the gas-phase dissociative ionization e⁻ + RuCp(SiH3)(CO) → RuCp(SiH3)⁺ (rearranged) + CO + 2 e⁻ by r²SCAN-D4//ωB97X-D3(BJ) (remark: not checked against measurements) -> thermochemical threshold at 0 K 9.50 eV
the gas-phase dissociative electron attachment e⁻ + MoMeF2 → MoMeF + F⁻ by PBE0-D3(BJ)//ωB97X-D3(BJ) (remark: not checked against measurements) -> thermochemical threshold at 0 K 2.10 eV
dissociative attachment process e + GeHBr<sub>3</sub> → Br + GeHBr<sub>2</sub>⁻ in the gas phase by B2GP-PLYP-D3(BJ)//ωB97X-D3(BJ) (remark: not checked against measurements) -> thermochemical threshold at 0 K 0.21 eV
dissociative attachment process e + CFBr → Br + CF⁻ in the gas phase by CCSD(T)//ωB97X-D3(BJ) (remark: not checked against measurements) -> thermochemical threshold at 0 K 2.23 eV
the gas-phase dissociative electron attachment e⁻ + GeH2(NMe3) → GeH(NMe3) + H⁻ by r²SCAN-D4//ωB97X-D3(BJ) (remark: not checked against measurements) -> thermochemical threshold at 0 K 2.26 eV
gas-phase dissociative electron attachment e⁻ + TeEtCl → TeCl + C2H5⁻ by r²SCAN-D4//ωB97X-D3(BJ) (remark: not checked against measurements) -> thermochemical threshold at 0 K 2.41 eV
polar dissociation of an isolated SiFBrI<sub>2</sub> molecule to SiFBrI⁺ and I⁻ by electron impact by ωB97M-V//ωB97X-D3(BJ) (remark: not checked against measurements) -> thermochemical threshold at 0 K 7.76 eV
the gas-phase dissociative electron attachment e⁻ + IrOI2 → IrI2⁻ + O by CCSD(T)//ωB97X-D3(BJ) (remark: not checked against measurements; some of this molecule's thresholds have a large triples correction; includes a large, rough spin-orbit shift) -> thermochemical threshold at 0 K 1.19 eV
the gas-phase dissociative ionization e⁻ + C2F3Cl → CFClCF⁺ + F + 2 e⁻, parent molecule: chlorotrifluoroethylene by PBE0-D3(BJ)//ωB97X-D3(BJ) (remark: a ground state's spin is unsure) -> thermochemical threshold at 0 K 14.88 eV
SiBr<sub>2</sub>I + H⁻ channel of DEA to gaseous SiHBr<sub>2</sub>I by B2GP-PLYP-D3(BJ)//ωB97X-D3(BJ) (remark: not checked against measurements) -> thermochemical threshold at 0 K 3.04 eV
gas-phase dissociative ionization e⁻ + ZnCl(NEtMe) → Zn(NEtMe)⁺ + Cl + 2 e⁻ by B2GP-PLYP-D3(BJ)//ωB97X-D3(BJ) (remark: not checked against measurements) -> thermochemical threshold at 0 K 11.74 eV
gas-phase electron–OCH<sub>2</sub>CF<sub>3</sub> collision process yielding the CF<sub>3</sub>CHO⁺ fragment ion, a neutral H atom and 2 free electrons, parent molecule: 2,2,2-trifluoroethoxyl radical by r²SCAN-D4//ωB97X-D3(BJ) (remark: not checked against measurements) -> thermochemical threshold at 0 K 11.90 eV
fragmentation of an isolated Te(CF<sub>3</sub>)<sub>2</sub> molecule into Te(CF<sub>3</sub>)⁻ and CF<sub>3</sub> upon electron attachment by PBE0-D3(BJ)//ωB97X-D3(BJ) (remark: not checked against measurements) -> thermochemical threshold at 0 K -0.47 eV
gas-phase dissociative electron attachment e⁻ + Cu(OH)(dmap) → Cu(dmap)⁻ + OH, dmap: 1-dimethylamino-2-propoxo by r²SCAN-D4//ωB97X-D3(BJ) (remark: not checked against measurements) -> thermochemical threshold at 0 K 3.00 eV
gas-phase dissociative ionization e⁻ + Si(OMe) → Si⁺ + OCH3 + 2 e⁻ by r²SCAN-D4//ωB97X-D3(BJ) (remark: not checked against measurements) -> thermochemical threshold at 0 K 12.66 eV
gas-phase dissociative electron attachment e⁻ + SiMe3(OMe) → SiMe2(OMe)⁻ + CH3 by PBE0-D3(BJ)//ωB97X-D3(BJ) (remark: not checked against measurements) -> thermochemical threshold at 0 K 3.00 eV